{"compound": "CdMgSe (Cd fraction 0.9375)–ZnTe heterointerface grown on GaSb(001)", "method": "HSE06 with spin–orbit coupling", "conduction band step from Cd0.9375Mg0.0625Se to ZnTe [eV]": 1.275, "valence band step from ZnTe to Cd0.9375Mg0.0625Se [eV]": -0.816, "calculated energy gap of Cd0.9375Mg0.0625Se [eV]": 1.500, "calculated energy gap of ZnTe [eV]": 1.959}
{"compound": "In0.5Al0.5As0.0625P0.9375/GaAs0.875P0.125 on GaAs(001)", "method": "HSE06 with spin–orbit coupling", "conduction band step from In0.5Al0.5As0.0625P0.9375 to GaAs0.875P0.125 [eV]": -0.098, "valence band step from GaAs0.875P0.125 to In0.5Al0.5As0.0625P0.9375 [eV]": -0.676, "calculated energy gap of In0.5Al0.5As0.0625P0.9375 [eV]": 2.175, "calculated energy gap of GaAs0.875P0.125 [eV]": 1.401}